Simulation summary

At the r²SCAN+rVV10 level, CaNiBN (space group P4/nmm) shows a mean atomic volume of 11.6 Å³ per atom. At the r²SCAN+rVV10 level, Bi1 Rb1 S2 (space group C2/c, monoclinic) shows a mean atomic volume of 32.2 Å³ per atom. According to DFT (r2SCAN), La5Mg2Be4Si6 (space group Pmmm) has a mean atomic volume of 20.8 Å³ per atom. At the r²SCAN+rVV10 level, Li3BeTeCl3 (space group R3m) shows a mean atomic volume of 20.1 Å³ per atom. According to DFT (r2SCAN), Ba8 P4 Pb1 (space group I-4, tetragonal) has a mean atomic volume of 38.5 Å³ per atom. According to DFT (r2SCAN), Ce1 Li2 Mo1 N4 (space group I-42m, tetragonal) has a mean atomic volume of 11.8 Å³ per atom. At the r²SCAN+rVV10 level, K3Cd2ZnSb3 (space group P-62m) shows a mean atomic volume of 32.6 Å³ per atom. According to r²SCAN+rVV10, SbPSe3 (space group Cc) has a mean atomic volume of 27.0 Å³ per atom.